Simulation summary

Q: What does DFT (LDA) give for NaCaScF₆ [#143] (remark: doubtful)?
A: The electron effective mass is 4.92 mₑ.

Q: What does DFT (r2SCAN) give for LiAu₂SbS₄ [#82] (remark: doubtful: the gap is so narrow that the bands may be inverted)?
A: The electron effective mass is 0.09 mₑ.